r2SCAN on HSE06 geometries run on wurtzite aluminum nitride (space group P6_3mc), pair made of lithium on the aluminum site and sulfur on the nitrogen site, charge +2, spin 3/2, about C3v symmetry, nucleus: Al with 4 N at 1.87 to 1.89 Å, 1.89 Å from the atom with the most spin, mean of 6 alike (remark: the ground state is unsure; the sign means little, as η is near 1) finished: aluminum-27 nuclear quadrupole coupling eQV_zz/h = -3.35 MHz